Calculated properties

Compound  Space group  Functional  Result
MnPd14Sn  P4/mmm  r2SCAN meta-GGA  3d-projected local density of states at the Fermi level per eV per manganese atom 0.10; 4d-projected local density of states at the Fermi level per eV per palladium atom 1.02; 5s-projected local density of states at the Fermi level per eV per tin atom 0.096; 5p-projected local density of states at the Fermi level per eV per tin atom 0.28
La2Ag2In  Cmmm  r2SCAN meta-GGA  5d-projected local density of states at the Fermi level per eV per lanthanum atom 1.23; 4f-projected local density of states at the Fermi level per eV per lanthanum atom 0.12; 4d-projected local density of states at the Fermi level per eV per silver atom 0.042; 5s-projected local density of states at the Fermi level per eV per indium atom 0.058; 5p-projected local density of states at the Fermi level per eV per indium atom 0.45
La6MgTe8  Fm-3m  r2SCAN+rVV10  5d-projected local density of states at the Fermi level per eV per lanthanum atom 0.62; 4f-projected local density of states at the Fermi level per eV per lanthanum atom 0.13; 5s-projected local density of states at the Fermi level per eV per tellurium atom 0.002; 5p-projected local density of states at the Fermi level per eV per tellurium atom 0.040
Sr2RhCuAl4  Amm2  r2SCAN meta-GGA  4d-projected local density of states at the Fermi level per eV per strontium atom 0.46; 4d-projected local density of states at the Fermi level per eV per rhodium atom 0.37; 3d-projected local density of states at the Fermi level per eV per copper atom 0.066; 3p-projected local density of states at the Fermi level per eV per aluminum atom 0.40
Sr2Ag3GaSn4  P-4m2  r2SCAN meta-GGA  4d-projected local density of states at the Fermi level per eV per strontium atom 0.22; 4d-projected local density of states at the Fermi level per eV per silver atom 0.057; 4s-projected local density of states at the Fermi level per eV per gallium atom 0.047; 4p-projected local density of states at the Fermi level per eV per gallium atom 0.084; 5s-projected local density of states at the Fermi level per eV per tin atom 0.045; 5p-projected local density of states at the Fermi level per eV per tin atom 0.38
Y2NiIrAl4  Amm2  r2SCAN meta-GGA  4d-projected local density of states at the Fermi level per eV per yttrium atom 0.80; 3d-projected local density of states at the Fermi level per eV per nickel atom 0.35; 5d-projected local density of states at the Fermi level per eV per iridium atom 0.36; 3p-projected local density of states at the Fermi level per eV per aluminum atom 0.38
Sr2PdAuGa4  Amm2  r2SCAN meta-GGA  4d-projected local density of states at the Fermi level per eV per strontium atom 0.39; 4d-projected local density of states at the Fermi level per eV per palladium atom 0.19; 5d-projected local density of states at the Fermi level per eV per gold atom 0.088; 4s-projected local density of states at the Fermi level per eV per gallium atom 0.056; 4p-projected local density of states at the Fermi level per eV per gallium atom 0.41
Mg5CuGa4  P4/mmm  r2SCAN meta-GGA  3d-projected local density of states at the Fermi level per eV per copper atom 0.061; 4s-projected local density of states at the Fermi level per eV per gallium atom 0.096; 4p-projected local density of states at the Fermi level per eV per gallium atom 0.44
Ag4MnTe4  I-42m  r2SCAN+rVV10  4d-projected local density of states at the Fermi level per eV per silver atom 0.20; 3d-projected local density of states at the Fermi level per eV per manganese atom 0.32; 5s-projected local density of states at the Fermi level per eV per tellurium atom 0.009; 5p-projected local density of states at the Fermi level per eV per tellurium atom 0.85
ScTi5C6  C2/m  r2SCAN meta-GGA  3d-projected local density of states at the Fermi level per eV per scandium atom 0.15; 3d-projected local density of states at the Fermi level per eV per titanium atom 0.16; 2p-projected local density of states at the Fermi level per eV per carbon atom 0.27
VCoNi2  Amm2  r2SCAN meta-GGA  3d-projected local density of states at the Fermi level per eV per vanadium atom 1.00; 3d-projected local density of states at the Fermi level per eV per cobalt atom 0.54; 3d-projected local density of states at the Fermi level per eV per nickel atom 0.45
Ni2PtAu  Pmmm  r2SCAN meta-GGA  3d-projected local density of states at the Fermi level per eV per nickel atom 1.20; 5d-projected local density of states at the Fermi level per eV per platinum atom 0.62; 5d-projected local density of states at the Fermi level per eV per gold atom 0.21
Au8Sn2Ge  C2/m  r2SCAN meta-GGA  5d-projected local density of states at the Fermi level per eV per gold atom 0.092; 5s-projected local density of states at the Fermi level per eV per tin atom 0.10; 5p-projected local density of states at the Fermi level per eV per tin atom 0.48; 4s-projected local density of states at the Fermi level per eV per germanium atom 0.080; 4p-projected local density of states at the Fermi level per eV per germanium atom 0.44
CaLa2Ga3  P4/mmm  r2SCAN meta-GGA  3d-projected local density of states at the Fermi level per eV per calcium atom 0.49; 5d-projected local density of states at the Fermi level per eV per lanthanum atom 1.16; 4f-projected local density of states at the Fermi level per eV per lanthanum atom 0.11; 4s-projected local density of states at the Fermi level per eV per gallium atom 0.038; 4p-projected local density of states at the Fermi level per eV per gallium atom 0.46
Sc2AuSn  I4/mmm  r2SCAN meta-GGA  3d-projected local density of states at the Fermi level per eV per scandium atom 0.92; 5d-projected local density of states at the Fermi level per eV per gold atom 0.11; 5s-projected local density of states at the Fermi level per eV per tin atom 0.014; 5p-projected local density of states at the Fermi level per eV per tin atom 0.27
YPdIn  Pnma  r2SCAN meta-GGA  4d-projected local density of states at the Fermi level per eV per yttrium atom 0.63; 4d-projected local density of states at the Fermi level per eV per palladium atom 0.15; 5s-projected local density of states at the Fermi level per eV per indium atom 0.040; 5p-projected local density of states at the Fermi level per eV per indium atom 0.50